Simulation summary

crystal	system	method	remark	energy of the segregated solute minus that of the solute on an interstitial site in bulk Si [eV]
interstitial As at the Σ5 (210)[001] symmetric tilt grain boundary in diamond-cubic Si	most stable interstitial site, charge 0, one solute atom per 0.99 nm²	r2SCAN	not checked against measurements	-1.78